formula  space group  functional  remark  result  experimental value
RbCaAsO4  Cmcm, #63  r2SCAN with spin–orbit coupling  -  r2SCAN E_g w/ SOC 4.41 eV  -
Zr2CuAs  Amm2, #38  r²SCAN  -  number of electrons in occupied 4d states per Zr atom 3.2; zirconium 4d band centre (filled states only, Fermi level at zero) -2.02 eV; number of electrons in occupied 3d states per Cu atom 9.6; copper 3d band centre (filled states only, Fermi level at zero) -3.61 eV; number of electrons in occupied 4s states per As atom 1.5; arsenic 4s band centre (filled states only, Fermi level at zero) -12.20 eV  -
Nb2SeSBr2  Imm2  r²SCAN  -  E_form -1.2 eV/atom  -
C36H30Cl4O2P2Ti  P-1, #2  r2SCAN+rVV10  -  H–C nearest-neighbor distance 1.08 angstrom; closest C–C contact distance 1.39 angstrom; P–O nearest-neighbor distance 1.52 angstrom; Ti–O nearest-neighbor distance 1.93 angstrom; Ti–Cl nearest-neighbor distance 2.34 angstrom  -
HfTiAl  P63/mmc  r²SCAN  -  E_form -0.3 eV/atom  -
C12H20N12Na2NiO18  P-1, #2  r2SCAN+rVV10  -  magnetic moment per atom 0.0 μB per atom  -
NiPd2Te2  Ibam  r²SCAN  -  bare intraband plasma frequency ħω_p 3.62 eV; minimum principal-axis bare plasma energy ħω_p,min 3.47 eV; plasmonic FOM (−Re ε/Im ε) at 633 nm 0.26; solar energy absorption of an opaque layer 39 %; daylight transmittance of a 10 nm film 27 %; average imaginary part of the interband relative permittivity (800–2500 nm) 40  -
TiSn7O16  Immm  r²SCAN  -  stiffness coefficient c11 429 GPa; stiffness coefficient c12 11.1 GPa; stiffness coefficient c13 154 GPa; stiffness coefficient c22 423 GPa; stiffness coefficient c23 153 GPa; stiffness coefficient c33 440 GPa  -
C12H16F4O4  P-1  r2SCAN+rVV10  -  modulus of rigidity 8.7 GPa; E 21.6 GPa; Poisson's ratio 0.25; crystal density 1.68 g/cm3; bulk modulus B 14.1 GPa; universal anisotropy index (5G_V/G_R + K_V/K_R − 6) 1.1  -
V2CrRh5  Pbam, #55  r²SCAN  -  magnitude of C_Q(Cr) 6.36 MHz; Cr NQR frequency ν_NQR (highest line) 3.46 MHz  -
Sr6Ga3O  Cmc2_1, #36  r²SCAN  -  magnetic moment per atom 0.0 μB per atom  -
VHCl4  C2/c  r2SCAN+U+rVV10  -  V-site V_zz -8.99 ×10²¹ V/m²; (V_xx − V_yy)/V_zz at the V site 0.04; magnitude of C_Q(V) 11.3 MHz; V NQR frequency ν_NQR (highest line) 2.42 MHz; H-site V_zz 0.53 ×10²¹ V/m²; (V_xx − V_yy)/V_zz at the H site 0.05  -
ScZrIn  P6_3/mmc, #194  r²SCAN  -  imaginary part of the dielectric constant due to interband transitions at 3 eV 13; imaginary part of the dielectric constant due to interband transitions at 5 eV 5.7  -
C21H16ClNO  P-1, #2  r2SCAN+rVV10  -  number of electrons in occupied 2p states per N atom 3.7; occupied N 2p band center relative to the valence band maximum -6.24 eV; number of electrons in occupied 3p states per Cl atom 5.1; occupied Cl 3p band center relative to the valence band maximum -3.56 eV  -
CaYCuS3  Cmcm  r²SCAN  elastically unstable  stiffness coefficient c11 154 GPa; stiffness coefficient c12 38.5 GPa; stiffness coefficient c13 26.7 GPa; stiffness coefficient c22 97.4 GPa; stiffness coefficient c23 35.6 GPa; stiffness coefficient c33 110 GPa  -
MoZn  I4/mmm, #139  r²SCAN  -  position of the reflectivity dip 400 nm; R at the reflectance dip 49 %  -
LaMnAuGe2  I-4m2, #119  r²SCAN  -  magnitude of C_Q(Mn) 16.8 MHz; Mn NQR frequency ν_NQR (highest line) 5.04 MHz; Ge-site V_zz -9.63 ×10²¹ V/m²; (V_xx − V_yy)/V_zz at the Ge site 0.77; magnitude of C_Q(Ge) 45.6 MHz; Ge NQR frequency ν_NQR (highest line) 7.23 MHz  -
PdPt4Cu4  I4/mmm, #139  r²SCAN  -  closest Cu–Cu contact distance 2.56 angstrom; Pt–Cu nearest-neighbor distance 2.64 angstrom; Pd–Cu nearest-neighbor distance 2.72 angstrom  -
RbHf2Br9  P2/c, #13  r2SCAN+rVV10  -  number of electrons in occupied 4p states per Rb atom 6.0; occupied Rb 4p band center relative to the valence band maximum -9.44 eV; number of electrons in occupied 5d states per Hf atom 2.5; number of electrons in occupied 4p states per Br atom 5.3; occupied Br 4p band center relative to the valence band maximum -1.53 eV  -
Ba2InSbO  P2_1/m, #11  r2SCAN+rVV10  -  magnitude of C_Q(Sb) 208 MHz; Sb NQR frequency ν_NQR (highest line) 62.3 MHz; O-site V_zz 5.67 ×10²¹ V/m²; (V_xx − V_yy)/V_zz at the O site 0.33; magnitude of C_Q(O) 3.51 MHz; O NQR frequency ν_NQR (highest line) 1.03 MHz  -
LaCoSn5  P4/mmm, #123  r²SCAN  -  mean atoms-in-molecules (AIM) charge on La 1.36 e; mean atoms-in-molecules (AIM) charge on Co -0.27 e; mean atoms-in-molecules (AIM) charge on Sn -0.22 e  -
h-BTO  -  r²SCAN  -  pressure coefficient of the band gap dE_g/dP 8.4 meV/GPa; calculated band gap volume deformation potential -1.30 eV; calculated rate of change of the minimum vertical gap with the natural logarithm of volume -1.30 eV; bulk modulus B 155 GPa  BaTiO3 (tetragonal, P4mm): bulk modulus = 177 GPa (polycrystal, 293 K)
Na4BiH  C2/m  r2SCAN+rVV10  -  E_form -0.4 eV/atom  -
Li4CoFe3(PO4)4  Pm, #6  r2SCAN+U  -  magnetic moment per atom 0.0 μB per atom  -